- amorphous GaZnO_x (Ga/Zn = 2/1), O atom (bonded to 2 Ga and 1 Zn; 2.94 Å from the defect) at an O vacancy (charge 0; the missing O was bonded to 2 Ga and 1 Zn; nearest metals Ga at 1.4 Å, Ga at 1.5 Å, Zn at 2.1 Å, Zn at 3.1 Å and Ga at 3.1 Å): r2SCAN (remark: such values missed their lab check; a learned potential made the glass) ¹⁷O C_Q 4.34 MHz, η (EFG) 0.59
- amorphous multicomponent oxide with In, Ga and Zn cations in a mole ratio of 2:1:1, O atom (bonded to 1 Ga and 2 Zn; 3.57 Å from the defect) at interstitial H (charge -1; as a hydroxyl; nearest metals Zn at 2.4 Å, Zn at 2.4 Å, Ga at 2.8 Å, In at 2.9 Å and Ga at 3.0 Å): LAK on r2SCAN geometries (remark: such values missed their lab check; a learned potential made the glass; it may ionize in a larger cell; metals trap two of the electrons, and in HSE06 such forms are almost never as stable as charge +1) ¹⁷O C_Q 3.72 MHz
- amorphous multicomponent oxide with In, Ga and Zn cations in a mole ratio of 1:2:1, O atom (bonded to 1 In, 1 Ga and 2 Zn; 3.43 Å from the defect) at an O vacancy (charge +2; the missing O was bonded to 1 In, 1 Ga and 1 Zn; nearest metals Zn at 2.4 Å, Ga at 2.8 Å, In at 2.9 Å, Ga at 3.1 Å and Ga at 3.2 Å): HSE06 on r2SCAN geometries (remark: such values missed their lab check; a learned potential made the glass) ¹⁷O C_Q 4.28 MHz
- amorphous InGaO_x (In/Ga = 1/5), O atom (bonded to 3 Ga; 2.96 Å from the defect) at an O vacancy holding one H (charge -1; as H on metal; the missing O was bonded to 1 In and 2 Ga; nearest metals Ga at 1.7 Å, In at 1.9 Å, Ga at 2.1 Å, Ga at 3.1 Å and Ga at 3.6 Å): LAK on r2SCAN geometries (remark: such values missed their lab check; a learned potential made the glass; metals trap two of the electrons, and in HSE06 such forms are almost never as stable as charge +1) ¹⁷O C_Q 4.52 MHz
- amorphous GaZnO_x (Ga/Zn = 5/1), O atom (bonded to 3 Ga; 2.93 Å from the defect) at an O vacancy with one H 2.1 Å away (charge -1; as H on metal; the missing O was bonded to 3 Ga; the metals nearest to the vacant site are Ga at 1.5 Å, Ga at 1.6 Å, Ga at 2.1 Å, Ga at 3.2 Å and Zn at 3.3 Å): r2SCAN (remark: such values missed their lab check; a learned potential made the glass; metals trap two of the electrons) ¹⁷O C_Q 6.23 MHz, η (EFG) 0.44
- amorphous multicomponent oxide with In, Ga and Zn cations in a mole ratio of 1:4:1, O atom (bonded to 1 In, 1 Ga and 1 Zn; 2.55 Å from the defect) at an O vacancy (charge 0; the missing O was bonded to 1 In, 1 Ga and 1 Zn; nearest metals Ga at 1.5 Å, In at 1.8 Å, Zn at 2.5 Å, Ga at 3.3 Å and Ga at 3.5 Å): LAK on r2SCAN geometries (remark: such values missed their lab check; a learned potential made the glass) ¹⁷O C_Q 4.44 MHz
- amorphous InGaO_x (In/Ga = 1/2), O atom (bonded to 3 Ga; 2.90 Å from the defect) at an O vacancy holding one H (charge -1; as H on metal; the missing O was bonded to 1 In and 2 Ga; nearest metals Ga at 1.7 Å, Ga at 1.9 Å, In at 2.2 Å, In at 3.2 Å and Ga at 3.5 Å): r2SCAN (remark: such values missed their lab check; a learned potential made the glass; the structure isn't a minimum in HSE06; metals trap two of the electrons, and in HSE06 such forms are almost never as stable as charge +1) ¹⁷O C_Q 6.29 MHz, η (EFG) 0.17
- amorphous-phase Ga₂O₃, O atom (bonded to 3 Ga; 2.83 Å from the defect) at an O vacancy (charge +2; the missing O was bonded to 3 Ga; nearest metals Ga at 2.2 Å, Ga at 2.5 Å, Ga at 2.5 Å, Ga at 3.0 Å and Ga at 3.6 Å): r2SCAN (remark: such values missed their lab check; a learned potential made the glass) ¹⁷O C_Q 4.91 MHz, η (EFG) 0.75
- amorphous In-Ga-Zn oxide (In:Ga:Zn = 2:3:1), O atom (bonded to 1 In and 2 Ga at 1.82 to 2.11 Å), defect-free, quenched sample 4: HSE06 on r2SCAN geometries (remark: such values missed their lab check; a learned potential made the glass) ¹⁷O C_Q 4.72 MHz
- amorphous InZnO_x (In/Zn = 2/1), O atom (bonded to 2 In and 2 Zn; to 1 In and 2 Zn without the defect; 3.04 Å from the defect) at interstitial H (charge -1; as a hydroxyl; nearest metals Zn at 2.5 Å, In at 2.6 Å, In at 2.6 Å, Zn at 2.7 Å and In at 2.9 Å): r2SCAN (remark: such values missed their lab check; a learned potential made the glass; it may ionize in a larger cell; metals trap two of the electrons, and in HSE06 such forms are almost never as stable as charge +1; includes a lasting rearrangement of the glass) ¹⁷O C_Q 1.92 MHz, η (EFG) 0.35
- amorphous multicomponent oxide with In, Ga and Zn cations in a mole ratio of 10:1:1, O atom (bonded to 4 In; 2.80 Å from the defect) at an O vacancy (charge 0; the missing O was bonded to 4 In; nearest metals In at 1.8 Å, In at 2.0 Å, In at 2.4 Å, In at 2.7 Å and In at 3.9 Å): r2SCAN (remark: such values missed their lab check; a learned potential made the glass) ¹⁷O C_Q -2.36 MHz, η (EFG) 0.89
- amorphous-phase In₂O₃, O atom (bonded to 3 In; 3.30 Å from the defect) at an O vacancy holding two H (charge +2; as one H on metal and a hydroxyl; the missing O was bonded to 3 In; nearest metals In at 2.2 Å, In at 2.3 Å, In at 2.4 Å, In at 3.2 Å and In at 3.2 Å): LAK on r2SCAN geometries (remark: such values missed their lab check; a learned potential made the glass) ¹⁷O C_Q 3.52 MHz
- amorphous multicomponent oxide with In, Ga and Zn cations in a mole ratio of 2:1:3, O atom (bonded to 3 In and 1 Zn at 1.91 to 2.22 Å), defect-free quenched configuration #4: HSE06 on r2SCAN geometries (remark: such values missed their lab check; a learned potential made the glass) ¹⁷O C_Q 1.92 MHz
- amorphous multicomponent oxide with In, Ga and Zn cations in a mole ratio of 3:2:1, O atom (bonded to 2 In and 2 Ga; 2.73 Å from the defect) at an O vacancy holding one H (charge -1; as H on metal; the missing O was bonded to 1 In, 1 Ga and 2 Zn; nearest metals Ga at 1.8 Å, Zn at 2.1 Å, In at 2.4 Å, Zn at 2.7 Å and Ga at 3.2 Å): LAK on r2SCAN geometries (remark: such values missed their lab check; a learned potential made the glass; it may ionize in a larger cell; metals trap two of the electrons, and in HSE06 such forms are almost never as stable as charge +1) ¹⁷O C_Q -3.22 MHz
- amorphous GaZnO_x (Ga/Zn = 1/2), O atom (bonded to 1 Ga and 3 Zn; 3.41 Å from the defect) at an O vacancy (charge +2; the missing O was bonded to 1 Ga and 2 Zn; nearest metals Zn at 1.8 Å, Ga at 1.9 Å, Zn at 2.2 Å, Ga at 3.1 Å and Zn at 3.4 Å): LAK on r2SCAN geometries (remark: such values missed their lab check; a learned potential made the glass; includes a lasting rearrangement of the glass) ¹⁷O C_Q 3.09 MHz
- amorphous InGaO_x (In/Ga = 3/1), O atom (bonded to 4 In at 2.15 to 2.44 Å), defect-free quenched configuration #8: HSE06 on r2SCAN geometries (remark: such values missed their lab check; a learned potential made the glass; the sign means little, as η is near 1) ¹⁷O C_Q 2.80 MHz
- amorphous GaZnO_x (Ga/Zn = 1/5), O atom (bonded to 4 Zn; 3.00 Å from the defect) at an O vacancy holding two H (charge 0; as two H on metals; the missing O was bonded to 4 Zn; nearest metals Zn at 1.6 Å, Zn at 2.1 Å, Zn at 2.1 Å, Zn at 2.7 Å and Zn at 3.5 Å): HSE06 on r2SCAN geometries (remark: such values missed their lab check; a learned potential made the glass; includes a lasting rearrangement of the glass) ¹⁷O C_Q -2.46 MHz
- amorphous In-Ga-Zn oxide (In:Ga:Zn = 1:1:2), O atom (bonded to 4 Zn; 3.14 Å from the defect) at an O vacancy holding one H (charge -1; as H on metal; the missing O was bonded to 1 In, 1 Ga and 2 Zn; nearest metals In at 2.0 Å, Zn at 2.0 Å, Zn at 2.1 Å, Ga at 2.2 Å and Zn at 3.4 Å): r2SCAN (remark: such values missed their lab check; a learned potential made the glass; metals trap two of the electrons, and in HSE06 such forms are almost never as stable as charge +1) ¹⁷O C_Q -1.22 MHz, η (EFG) 0.79
- amorphous multicomponent oxide with In, Ga and Zn cations in a mole ratio of 2:1:2, O atom (bonded to 2 In, 1 Ga and 1 Zn; 2.49 Å from the defect) at an O vacancy with one H 3.5 Å away (charge -1; as H on metal; the missing O was bonded to 1 In, 1 Ga and 1 Zn; the metals nearest to the vacant site are Zn at 1.7 Å, In at 1.9 Å, In at 2.4 Å, Zn at 3.3 Å and In at 3.4 Å): LAK on r2SCAN geometries (remark: such values missed their lab check; a learned potential made the glass; it may ionize in a larger cell; metals trap two of the electrons, and in HSE06 such forms are almost never as stable as charge +1) ¹⁷O C_Q 4.06 MHz
- amorphous InZnO_x (In/Zn = 1/2), O atom (bonded to 1 In and 3 Zn at 1.92 to 2.10 Å), defect-free quenched configuration #4: r2SCAN (remark: such values missed their lab check; a learned potential made the glass) ¹⁷O C_Q 2.23 MHz, η (EFG) 0.62
- amorphous multicomponent oxide with In, Ga and Zn cations in a mole ratio of 5:1:3, O atom (bonded to 3 In and 1 Ga; to 2 In and 1 Ga without the defect; 2.84 Å from the defect) at interstitial H (charge -1; as H on metal; nearest metals Zn at 1.7 Å, In at 1.9 Å, In at 2.7 Å, In at 3.3 Å and Ga at 3.3 Å): LAK on r2SCAN geometries (remark: such values missed their lab check; a learned potential made the glass; usually not the lowest form at this charge) ¹⁷O C_Q 4.00 MHz
- amorphous In-Ga oxide (In:Ga = 2:1), O atom (bonded to 2 In and 1 Ga; 3.54 Å from the defect) at an O vacancy (charge +2; the missing O was bonded to 1 In and 2 Ga; nearest metals Ga at 2.1 Å, In at 2.2 Å, Ga at 2.6 Å, Ga at 2.8 Å and In at 3.6 Å): HSE06 on r2SCAN geometries (remark: such values missed their lab check; a learned potential made the glass; includes a lasting rearrangement of the glass; the sign means little, as η is near 1) ¹⁷O C_Q 5.28 MHz
- amorphous InZnO_x (In/Zn = 5/1), O atom (bonded to 3 In and 1 Zn; 3.37 Å from the defect) at an O vacancy holding two H (charge +2; as one H on metal and a hydroxyl; the missing O was bonded to 3 In; nearest metals In at 2.0 Å, In at 2.1 Å, In at 2.3 Å, Zn at 3.4 Å and In at 3.6 Å): r2SCAN (remark: such values missed their lab check; a learned potential made the glass) ¹⁷O C_Q 2.04 MHz, η (EFG) 0.50
- amorphous InZnO_x (In/Zn = 1/5), O atom (bonded to 1 In and 3 Zn; 2.59 Å from the defect) at interstitial H (charge -1; as H on metal; nearest metals In at 1.8 Å, Zn at 1.8 Å, Zn at 2.8 Å, Zn at 2.9 Å and Zn at 3.0 Å): LAK on r2SCAN geometries (remark: such values missed their lab check; a learned potential made the glass; usually not the lowest form at this charge) ¹⁷O C_Q -1.92 MHz
- amorphous GaZnO_x (Ga/Zn = 1/1), O atom (bonded to 1 Ga and 2 Zn; 3.34 Å from the defect) (the higher in coupling of 2 such) at an O vacancy (charge 0; the missing O was bonded to 1 Ga and 3 Zn; nearest metals Zn at 1.5 Å, Zn at 1.6 Å, Zn at 1.9 Å, Ga at 1.9 Å and Zn at 3.7 Å): HSE06 on r2SCAN geometries (remark: such values missed their lab check; a learned potential made the glass) ¹⁷O C_Q 5.62 MHz
- amorphous-phase InGaZnO₄, O atom (bonded to 1 Ga and 2 Zn; 2.86 Å from the defect) at an O vacancy with one H 4.0 Å away (charge -1; as H on metal; the missing O was bonded to 1 In, 1 Ga and 1 Zn; the metals nearest to the vacant site are Ga at 1.4 Å, In at 1.7 Å, Zn at 2.2 Å, Zn at 3.3 Å and In at 3.5 Å): HSE06 on r2SCAN geometries (remark: such values missed their lab check; a learned potential made the glass; metals trap two of the electrons, and in HSE06 such forms are almost never as stable as charge +1) ¹⁷O C_Q 5.87 MHz
- amorphous InGaO_x (In/Ga = 1/1), O atom (bonded to 2 In and 1 Ga; 2.97 Å from the defect) (the lower in coupling of 2 such) at an O vacancy (charge +2; the missing O was bonded to 1 In and 2 Ga; nearest metals Ga at 1.7 Å, Ga at 1.8 Å, In at 2.1 Å, Ga at 2.9 Å and Ga at 3.2 Å): LAK on r2SCAN geometries (remark: such values missed their lab check; a learned potential made the glass; includes a lasting rearrangement of the glass) ¹⁷O C_Q 4.93 MHz
- amorphous multicomponent oxide with In, Ga and Zn cations in a mole ratio of 5:1:6, O atom (bonded to 1 In and 3 Zn; to 2 In and 2 Zn without the defect; 2.31 Å from the defect) at an O vacancy holding two H (charge +2; as one H on metal and a hydroxyl; the missing O was bonded to 4 Zn; nearest metals Zn at 1.9 Å, Zn at 1.9 Å, Zn at 2.0 Å, Zn at 2.0 Å and Ga at 3.6 Å): LAK on r2SCAN geometries (remark: such values missed their lab check; a learned potential made the glass) ¹⁷O C_Q -2.12 MHz
- amorphous In-Zn oxide (In:Zn = 1:3), O atom (bonded to 3 In and 1 Zn; 3.44 Å from the defect) at an O vacancy with one H 3.4 Å away (charge -1; as H on metal; the missing O was bonded to 3 In and 1 Zn; the metals nearest to the vacant site are In at 1.7 Å, Zn at 2.0 Å, Zn at 2.2 Å, Zn at 2.7 Å and Zn at 3.0 Å): LAK on r2SCAN geometries (remark: such values missed their lab check; a learned potential made the glass; it may ionize in a larger cell; metals trap two of the electrons, and in HSE06 such forms are almost never as stable as charge +1) ¹⁷O C_Q -1.79 MHz
- amorphous In-Ga-Zn oxide (In:Ga:Zn = 4:1:1), O atom (bonded to 4 In; 2.96 Å from the defect) at interstitial H (charge +1; as a hydroxyl; nearest metals In at 2.5 Å, In at 2.6 Å, In at 2.6 Å, In at 2.7 Å and Ga at 2.8 Å): HSE06 on r2SCAN geometries (remark: such values missed their lab check; a learned potential made the glass; the sign means little, as η is near 1) ¹⁷O C_Q 1.38 MHz